inward diffusion of H at the Al-terminated RuAl(100) surface, 1.4 H atoms/nm², from its most stable site on the surface to that up to 2.15 Å deep, no tunneling / BEEF-vdW + harmonic transition-state theory on rescaled rev-vdW-DF2 geometries and vibrations (remark: not checked against measurements) / decadic logarithm of the 200 °C rate coefficient in s⁻¹: -2.9 / decadic logarithm of the 300 °C rate coefficient in s⁻¹: -0.2 / decadic logarithm of the 400 °C rate coefficient in s⁻¹: 1.8
amorphous Al2O3 with 7.2 OH per nm², reaction [C2H3O2]* + Mo(cht)(CO)3 → [C2H3O2]Mo(cht)(CO)2* + CO (Mo(cht)(CO)3 = tricarbonyl(cycloheptatriene)molybdenum) at a full inhibitor layer of acetic acid (bound by AcOH + OH* → C2H3O2* + H2O; 5.4 per nm²), 1.11 nm² cell, gas at 10 Pa / transition-state theory on HSE06-D3(BJ)//r²SCAN+rVV10 (remark: not checked against measurements; an unconfirmed saddle; one patch of a glass that a learned potential made; the reference layer relaxed to a lower form; the slab has a lower form; with estimated vibrations) / log10 of the net rate per site in s⁻¹ at 150 °C, for this reaction in the absence of competing ones: -13.8 / log10 of the net rate per site in s⁻¹ at 250 °C, for this reaction in the absence of competing ones: -11.3 / log10 of the net rate per site in s⁻¹ at 350 °C, for this reaction in the absence of competing ones: -9.5
zincblende Al0.83Sc0.17N with 4.17% Gd cation substitution, stress-free, Al38Sc8Gd2N48 SQS supercell, one configuration / LDA (remark: not checked against measurements) / ΔE vs. wurtzite (B4): 77.9 meV per formula unit
elementary step NHNH* → 2NH* on the Ru(0001) surface / harmonic transition-state theory on RPBE//rev-vdW-DF2 / log10 of the forward rate coefficient in s⁻¹ at 200 °C: 6.3 / log10 of the forward rate coefficient in s⁻¹ at 300 °C: 7.5 / log10 of the forward rate coefficient in s⁻¹ at 400 °C: 8.4 / log10(k_rev/s⁻¹) at 300 °C, per site at unit coverages: -11.5 / log₁₀ of the surface reaction probability per collision from the gas phase at 300 °C: 0.0
gaseous Ir(CO)(PMe3)⁺, singlet, cation of: carbonyl(trimethylphosphine)iridium / ωB97X-D3(BJ) / zero-point energy: 3.392 eV
WCl6 adsorbed on the W(110) surface / r²SCAN+rVV10//rev-vdW-DF2 (remark: the same calculation in rev-vdW-DF2 missed its lab check; some starts fell apart, so it may be short-lived) / E_ads (negative if bound): -3.80 eV / E_f [reference phases: W(s), HCl(g), H2(g)]: -4.95 eV
individual Pt atom on a free-standing 1H-TaS2 membrane with a single-atom Ta vacancy / rev-vdW-DF2 (remark: the same calculation in r2SCAN+rVV10 missed its lab check) / E_ads at the most favorable site, referenced to the isolated atom, positive for binding: 8.90 eV / penetration transition-state energy vs. free atom: -8.49 eV / energy of the Pt atom at its global minimum site, bulk Pt as reference: -2.99 eV / transition-state energy for passing through the sheet, relative to bulk Pt: -2.59 eV / energy relative to an adatom on the pristine sheet at its deepest site: -4.86 eV / energy relative to an adatom on the pristine sheet at the transition state for passing through: -4.45 eV
Sn in place of one Si atom in the top plane of the Si-terminated IrSi(011) surface, axes b < a < c / rev-vdW-DF2 (remark: this method missed its lab check on pure metals) / energy to substitute tin for silicon, with solid α-tin and solid silicon as reservoirs: 0.22 eV
one Ti atom on defect-free freestanding single-layer 1T-PtS2, TS for passing through the sheet / r²SCAN+rVV10 / sheet deformation energy: 3.31 eV
gas-phase reaction Zr(MeCp)(OEt)3 → Zr(MeCp)(OEt)2 + OEt / a collision-limit estimate on ωB97M-V//PBE0-D3(BJ) (remark: not checked against measurements) / maximum possible log10 k∞ at 200 °C, k∞ in s⁻¹: -28.4 / maximum possible log10 k∞ at 300 °C, k∞ in s⁻¹: -19.9 / maximum possible log10 k∞ at 400 °C, k∞ in s⁻¹: -13.9
amorphous Ga-Zn oxide (Ga:Zn = 2:1), Ga atom (bonded to 4 O; 1.84 Å from the defect) at an O vacancy (charge +2; the missing O was bonded to 2 Ga and 2 Zn; nearest metals Ga at 1.8 Å, Zn at 2.3 Å, Zn at 2.6 Å, Ga at 2.6 Å and Zn at 3.0 Å) / LAK on r²SCAN geometries (remark: such values missed their lab check; a learned potential made the glass; includes a lasting rearrangement of the glass) / ⁷¹Ga quadrupole coupling constant (C_Q): -16.6 MHz
amorphous InGaZnO4 of low density (5.24 g/cm³), O atom (bonded to 2 In and 1 Zn; 2.52 Å from the defect) at interstitial H (charge -1; as a hydroxyl; nearest metals Zn at 2.5 Å, In at 2.7 Å, Zn at 2.7 Å, Ga at 3.0 Å and Zn at 3.2 Å) / r2SCAN (remark: such values missed their lab check; a learned potential made the glass; metals trap two of the electrons, and in HSE06 such forms are almost never as stable as charge +1; includes a lasting rearrangement of the glass) / C_Q(¹⁷O): 4.86 MHz / EFG tensor asymmetry: 0.65
dissociation of gas-phase IrOF⁺ into IrF⁺ and O / ωB97M-V//ωB97X-D3(BJ) (remark: not checked against measurements; unsure, as CCSD(T) disagrees; includes a large, rough spin-orbit shift) / fragmentation energy at 0 K: 4.27 eV
gas-phase ion-pair formation e⁻ + Mo(EtCp)(CO)(NO) → Mo(CO)(NO)⁺ + EtCp⁻ + e⁻ / B2GP-PLYP-D3(BJ)//ωB97X-D3(BJ) (remark: not checked against measurements; the double hybrid and the other functionals disagree) / Eth (thermochemical, 0 K): 11.15 eV
a-SiO2 slab with 4.1 surface OH per nm², dimethylbis(methylcyclopentadienyl)hafnium adsorbed, surface cell area 1.45 nm² / optB88-vdW//r²SCAN+rVV10 (remark: not checked against measurements; one patch of a glass that a learned potential made; the slab has a lower form) / molecular adsorption energy (negative if bound): -1.30 eV
the transition state of the gas-phase silylation MoH2Cp2 + SiH4 → MoH(SiH3)Cp2 + H2, singlet path / ωB97X-D3(BJ) / imaginary frequency magnitude: 1035 cm-1 / bond length d_H–Si of the additional bond between the two reacting species: 1.78 angstrom / MBO of the extra H–Si bond between the two reactants: 0.25 / total Hirshfeld charge of the reactant 1 fragment: 0.39 e
a-Si3N4 surface bearing 4.3 NH2 groups and 4.3 NH groups per nm², inhibitor layer of benzaldehyde (bound by benzaldehyde + H* → C7H7O*), surface cell area 1.16 nm² / ωB97M-V//r²SCAN+rVV10 (remark: r2SCAN+rVV10 missed its lab check on layers' densities and losses; one patch of a glass that a learned potential made; the slab has a lower form; this layer may not form) / saturation density of molecules, until sites are exhausted or further molecules bind over 0.5 eV more weakly than the first: 4.3 molecules per nm²
diamond cubic Si (Fd-3m), C on Si's site next to Pt on Si's site, charge -1, spin 1/2, about Cs symmetry, nucleus: Si with 1 Pt at 2.34 Å and 3 Si at 2.36 to 2.41 Å, 2.34 Å from the atom with the most spin, mean of 2 alike / DD-PBE0 on HSE06 geometries / site spin magnetisation (Voronoi-cell integration): 0.046 electrons
interstitial H near the interfaces of the Si(001)/SiO2/HfO2 stack, d = 0.2 Å into Si from interface 1, upper SiO2/Si(001) face, 2-fold Si coordination for q = +1, 1-fold for q = -1 / TASK (remark: one site in one model; shallow levels aren't counted) / thermodynamically stable charge state with the Fermi level at the Si valence band maximum: 1 e / stable defect charge at the n-type limit of the Si gap (EF = E_CBM): -1 e
cubic BAs (F-43m), F on As's site, charge +1, 1 unpaired electron, F relaxed off the site, no free-carrier scattering, 1e20 defects/cm³ / r²SCAN + T-matrix and Boltzmann transport (remark: this method missed its lab check on dopants that give free carriers; leaves out scattering by the defect's spin or reorientation) / lattice thermal conductivity at room temperature with a boundary scattering length of 20 nm: 15.2 W m-1 K-1 / lattice thermal conductivity at room temperature with a boundary scattering length of 100 nm: 30.9 W m-1 K-1 / lattice thermal conductivity at room temperature with a boundary scattering length of 1000 nm: 48.6 W m-1 K-1
RuSi (Pm-3m), antisite disorder, long-range order parameter 0.51, where 1 is ordered and 0 random / r²SCAN on PBEsol geometries (remark: the lattice partly rebuilt itself on relaxing; a cell changed shape, which a film might not allow) / density of states at the Fermi level: 0.40 states/(eV atom) / ΔE per atom with respect to the ideal crystal: 0.318 eV atom⁻¹
gaseous SiMe2Ph, name: dimethyl(phenyl)silicon / ωB97X-D3(BJ) / shortest center-to-ligand Si-C distance: 1.868 angstrom / longest Si(center)–C(ligand) distance: 1.879 angstrom / angle between two Si–C bonds: 111 degrees
gaseous Si(NEtMe)(OMe)3, name: (ethylmethylamino)trimethoxysilane / binary-encounter-Bethe (BEB) theory on Hartree-Fock orbitals with an ωB97M-V threshold (remark: not checked against measurements) / electron-impact ionisation rate coefficient for Maxwellian electrons at kT = 2 eV: 4.5e-16 m³/s / electron-impact ionisation rate coefficient for Maxwellian electrons at kT = 3 eV: 3.6e-15 m³/s / electron-impact ionisation rate coefficient for Maxwellian electrons at kT = 5 eV: 2.5e-14 m³/s / electron-impact ionisation rate coefficient for Maxwellian electrons at kT = 10 eV: 1.5e-13 m³/s
gaseous TiH3Cl, name: chlorotrihydridotitanium / ωB97X-D3(BJ) / stockholder (Hirshfeld) charge on Ti: 0.52 e / partial charge per H atom (Hirshfeld): -0.13 e / stockholder (Hirshfeld) charge on Cl: -0.13 e